DFT results

| Compound | Space group | System | Method | Magnetic moment per atom [μB/atom] |
|---|---|---|---|---|
| EuMg2Ag4 | I4/mmm | - | HSE06 | 1.02 |
| OsF6 (osmium hexafluoride) | R-3 | - | LDA | 0.29 |
| FeNi3Cu4 | I4/mmm | under an applied pressure of 15 GPa | r²SCAN | 0.49 |
| ScNbMnFe | P42/mmc | +1.5% biaxial strain in the (001) plane | AM05 | 0.13 |
| Fe3N8 | R-3m | spins 120° order | HSE06 | 0.00 |
| Fe6GaGe | P-6m2 | -3% biaxial strain in the (0001) plane | SCAN | 1.79 |
| MnPt7 | I4/mmm | +1.5% axial strain in the [001] direction | r²SCAN | 0.00 |
| CoIr2In3 | P-3m1 | - | r²SCAN | 0.24 |
| VTe2 (vanadium ditelluride) | P-6m2 | lattice fixed to that of MoTe2 | HSE06 | 0.33 |
| Cu2MnSiS3Se | Cm | - | HSE06 | 0.62 |
| RuCu3Co5 | I-4m2 | - | r²SCAN | 1.24 |
| Nb2Fe3Co | P6_3/mmc | under an applied pressure of 12 GPa | GAM | 1.40 |
| VTe (vanadium monotelluride) | Cmcm | +1.2% axial strain in the [100] direction | PBEsol | 0.00 |
| VRu4Ge3 | I4/mmm | - | GAM | 0.12 |
| MgVO2 | C2/m | - | MS-PBEl | 0.00 |
| CdCl2-type cobalt chloride | - | - | rev-vdW-DF2 | 1.00 |